Within isotropic Eliashberg theory in r2SCAN, orthorhombic Zr2BN (Cmcm) is found to have a T_c (isotropic Migdal–Eliashberg) of 0.9 K.

Ni6GeO8 (Fm-3m) was studied in Meep, on r2SCAN+U with the gap of HSE06, where its wire-grid polarizer extinction ratio at 248 nm equals 7.9 dB and its transmission of the wire grid at 248 nm equals 72 %.

The (112) surface plane of tetragonal Sc2Ni3P4 (P-4m2) (ISPIN = 1) was studied in DFT (r2SCAN), where its vacuum work function equals 4.3 eV.

Within hybrid DFT (HSE06), cubic radium sulfide (RaS) (Fm-3m) is found to have a theoretical smallest direct gap of 3.31 eV.